Q: What does DFT (PBEsol) give for TaGe (space group P213) (compare: mixture)?
A: The band gap in PBEsol is 0.00 eV.